DFT results

AsNbO₄ in Cmmm | PBEsol (remark: without LO-TO splitting) | ω_max(Γ) 688 cm⁻¹